First-principles data

Compound & Symmetry & System & Functional & Remark & Result \\
\hline
BiSb3S2Te4 & Pm & sheet, 2 layers & r²SCAN+D3(BJ) & doubtful & electron affinity 4.26 eV \\
MnV2Ti & Immm & (100) surface plane, 5.8 Å thick film & PBEsol & - & density of states N(E) averaged over approximately EF ± 0.2 eV 1.189 states/eV per atom; DOS spin polarization near EF 20.13 %; largest local magnetic moment (spin contribution) 3.199 μ_B \\
HfRhSi & Pnma & neutral Rh vacancy, 24-atom cell & r2SCAN & - & density of states N(E) averaged over approximately EF ± 0.4 eV 0.585 states/eV per atom \\
Zn4Cd2STe2Se3 & Cm & - & HSE06 & - & volume 26.3 Å3/atom \\